Q: What does HSE06 hybrid DFT give for an O vacancy near the interface of amorphous SiO2 on amorphous InGaZnO4 (model 2) (5.2 Å into the amorphous InGaZnO4 from interface 1, at a site bonded to 1 Ga + 1 In + 2 Zn, Fermi level at the VBM of amorphous InGaZnO4, against O2 molecules) (remark: one site in one model; not converged with the cell's size; not checked against measurements)?
A: The formation energy (charge +1) is 1.54 eV.